Computed values

Crystal, Symmetry, Functional, Formation energy [eV per atom], observed
Sc2O3, No. 160, MACE-MPA-0 (machine-learned potential), -3.57, Sc2O3 (Ia-3): formation enthalpy = -1908 kJ/mol